With r2SCAN, we obtain for Ho$_{4}$Mg$_{3}$Ni$_{2}$ (#10) a ρ of 6.71 g/cc, a decomposition energy ΔE$_{d}$ (compound minus competing phases) of -5 meV per atom and a density of states at the Fermi level of 0.66 per eV per atom.

With r2SCAN, we obtain for Gd$_{2}$W$_{3}$O$_{12}$ (#60) (remark: the magnetic order is undecided) a net magnetic moment μ of 0.00 Bohr magnetons per atom.

With an optimally tuned hybrid (PBE-based), we obtain for Ag$_{2}$MgSiS$_{4}$ (#31) a tuned short-range Fock exchange fraction α of 31.0 % and a WF spread Ω for the orbital used to tune the hybrid of 2.03 Å².

Calculations on Rb$_{2}$Bi(IO$_{3}$)$_{5}$ (#39) with r2SCANh yield a formation energy per atom of -0.69 eV per atom.